DFT results

HfF₄(100) slab, ligand transfer F* + CCl4 → Cl* + CFCl3, which hands Cl to a top Hf atom (originally bonded to 6 F), periodic surface cell, 1.52 nm² in area / r²SCAN+rVV10 (remark: not checked against measurements) / adsorption energy before reaction (negative if bound) -0.48 eV / reaction energy (from the separated reactants to the separated products) -0.02 eV / reaction energy (from the separated reactants to the adsorbed products, before desorption) -0.22 eV / desorption energy of the gaseous product 0.20 eV
reaction Ru(dmbd)(CO)3* → Ru(dmbd)(CO)2* + CO* on Ru(10-15) precovered with 5.9 CO per nm², 1.69 nm² cell, dmbd: 2,3-dimethylbutadiene / harmonic transition-state theory on rev-vdW-DF2 (remark: this method missed its lab check on clean surfaces' barriers; any barrier to entering the layer is left out; no saddle, and the path may rise further; may be too fast, as any rise to the separated fragments isn't counted) / log10 of the reaction probability per collision from the gas (300 °C, if the layer doesn't block it) 0.0
Si, nearest-neighbor Nᵢ–Bi_Si pair, charge +1, spin 1/2, about Cs symmetry, nucleus: Si with 1 N at 1.73 Å and 3 Si at 2.30 to 2.56 Å, with the most spin / HSE06 hybrid DFT (remark: sensitive to the k-mesh; the isotropic part lacks core polarization) / principal ²⁹Si hyperfine value (smallest in size) -73.2 MHz / principal ²⁹Si hyperfine value (middle in size) -74.4 MHz / principal ²⁹Si hyperfine value (largest in size) -198 MHz
substitutional Ga on the As site near the interface of In₀.₅Ga₀.₅As grown pseudomorphically on InP(001), 9.6 Å into the In0.5Ga0.5As from interface 2, at a site bonded to 2 Ga + 2 In, Fermi level at the VBM of In0.5Ga0.5As, against α-Ga and grey As / HSE06 hybrid DFT (remark: one site in one model; a hybrid's energy for a metal is a doubtful reference; not checked against measurements) / formation energy (charge 0) 2.20 eV / formation energy (charge -1) 2.67 eV / formation energy (charge -2) 3.44 eV